Q: What does HSE give for P replacing Al in AlAs (uncharged) (remark: from a small supercell, whose images affect the defect strongly; the force constants are rough)?
A: The direction-independent on-site spring constant k of phosphorus is 7.9 eV/Å².

Q: What does HSE give for P on Zn's site in ZnInGaO4 (R3m) (ordered model, charge +3) (remark: its small supercell probably lowers the symmetry)?
A: The on-site spring constant k_min of phosphorus in the most compliant direction is 50.6 eV/Å², the P self-force constant in the principal direction of intermediate stiffness is 61.5 eV/Å² and the largest eigenvalue of the on-site force-constant matrix of P is 61.9 eV/Å².

Task: estimate the HSE result for P replacing Zn in OZn (charge state +3).
Answer: on-site spring constant k_min of phosphorus in the most compliant direction 55.2 eV/Å², P self-force constant in the principal direction of intermediate stiffness 57.0 eV/Å² and largest eigenvalue of the on-site force-constant matrix of P 57.0 eV/Å²

Q: What does GGA-PBEsol give for interstitial P in α-Al2O3 (R-3c) (charge +3)?
A: The on-site spring constant k_min of phosphorus in the most compliant direction is 43.0 eV/Å², the P self-force constant in the principal direction of intermediate stiffness is 43.6 eV/Å² and the largest eigenvalue of the on-site force-constant matrix of P is 43.6 eV/Å².

Task: estimate the r²SCAN result for P replacing Ga in GaN (charge state +2).
Answer: on-site spring constant k_min of phosphorus in the most compliant direction 35.8 eV/Å², P self-force constant in the principal direction of intermediate stiffness 36.7 eV/Å² and largest eigenvalue of the on-site force-constant matrix of P 36.7 eV/Å²